The (11-20) surface of RbSbTe2 (R3m) (6.7 Å slab) was studied in DFT-PBEsol, where its calculated Eg^dir equals 0.823 eV.

Within HISS, Ba2BiI (R-3m) is found to have a calculated E_gap of 1.6 eV.

Within OFR2, the La_Y defect (site 3 of 3) in yttrium scandium nitride (Y5ScN6) (C2/m) (substitution level 1/15) (remark: doubtful: it includes the strain energy of another functional's geometry) is found to have a ΔE_sub of 1.5 eV.

Pb substituting for Bi in HfZrBi (Pnma) (1 in 8) was studied in r2SCAN+SOC (remark: doubtful: it includes the strain energy of another functional's geometry), where its ΔE_sub equals 0.2 eV.